Computed values

compound & space group & case & functional & remark & result & experiment \\
\hline
SnMn₃ & P6₃/mmc & (0001) slab, film thickness 4.2 Å & CHGNet 0.3.0 (machine-learned potential) & - & γ_surf 1.16 J/m^2 & - \\
SnGeO₄ & Cmmm & neutral missing O atom (v_{O}) (next to 1 Ge and 2 Sn), supercell size: 24 atoms, reference: pure elements & PBE+D3(BJ) & doubtful: it includes the strain energy of another functional's geometry & formation energy 3.38 eV & - \\
AlInPAs & R3m & - & LDA & - & length of lattice vector a 4.061 Å; cell parameter along the c axis 19.82 Å; ρ 4.358 g/cm3; avg. NN distance rNN 2.416 Å; minimum atomic pair distance r_min 2.345 Å & - \\
monoclinic zirconia & - & (010) slab, film thickness 7.9 Å & LDA & - & electron affinity 1.42 eV & ZrO2 (phase not stated): electron affinity = 2.4 eV \\
FeMnKAs₂ & Cmme & (110) slab, film thickness 7.3 Å & PET-OMat-S (machine-learned potential) & - & γ_surf 0.80 J/m^2 & - \\
IrZr₂ & I4/mcm & (101) slab, film thickness 8.5 Å & r2SCAN & - & electronic density of states near the Fermi level (within about 0.2 eV) 0.973 states/eV per atom & - \\
LaYCl6 & P-6 & neutral Li interstitial, 24-atom cell, from the pure elements & AM05 & doubtful: it includes the strain energy of another functional's geometry & formation energy -0.13 eV & - \\
Ti₄CN₃ & C2/m & - & PBEsol & - & calculated Eg 0.00 eV & - \\
TiZrHfGeO₈ & Pmmm & - & PBE & - & S-wave velocity of the polycrystalline material 4.087 km/s; Debye temperature derived from elastic moduli 599.1 K & - \\
α-germanium monosulfide & - & Li replacing Ge (Li_{Ge}), doped with 12.5% lithium & LDA & - & calculated ε(lowest unoccupied) − ε(highest occupied) 0.000 eV & - \\
Cu₂BaAs₂ & I4/mmm & - & PBE+D3(BJ) & - & electronic density of states near the Fermi level (within about 0.2 eV) 0.439 states/eV per atom & - \\
CaAl2Si2-type Cd₂BaAs₂ & P3̄m1 & (101̄1) slab, film thickness 6.9 Å & PBEsol & - & γ_surf 0.71 J/m^2 & - \\
W₂VSi₆ & C2/m & (010) slab, film thickness 4.5 Å & PBE & - & vacuum work function 4.48 eV & - \\
hcp platinum & - & (112̄0) slab, film thickness 8.3 Å & revPBE & - & vacuum work function 5.14 eV & Pt (Fm-3m): work function = 5.36 eV (approximate value) \\
Zn₅Cd₂STe₆ & R3m & - & PET-OMat-S (machine-learned potential) & - & Voigt–Reuss–Hill shear modulus 17.44 GPa; VRH Young's modulus 45.69 GPa; elastic stiffness coefficient c11 63.76 GPa; elastic stiffness coefficient c12 28.10 GPa; elastic stiffness coefficient c13 24.14 GPa; elastic stiffness coefficient c33 81.93 GPa & - \\
CdPbSSe & P3m1 & (112̄0) slab, film thickness 4.1 Å & r2SCAN & - & γ_surf 0.32 J/m^2 & - \\